DFT results

At the hybrid DFT (HSE06) level, Al substituting for Au in NiAuTe4 (space group P2/m) (1 in 4) (remark: doubtful: it includes the strain energy of another functional's geometry) shows a substitution energy E_sub of -0.63 eV. According to PET-MAD-S 1.6 (machine-learned potential), an In atom occupying a Pd lattice site (site 1 of 3) in CuPd4Sn3Sr2 (space group P-4m2) (1/16 substitution) has a substitution energy E_sub of 0.82 eV. According to DFT (r2SCAN), an Au atom occupying a Zn lattice site (site 1 of 3) in YbZn11 (space group I4_1/amd) (1/22 substitution) has a substitution energy E_sub of -0.60 eV. At the DFT (r2SCAN) level, N substituting for O (next to 4 In) in In3AlO6 (space group P-6m2) (1 in 18) shows a substitution energy E_sub of 5.23 eV.